First-principles data

At the G0W0 with spin-orbit coupling level, BiIn7Se20 (Cm) shows a computed band gap of 1.62 eV.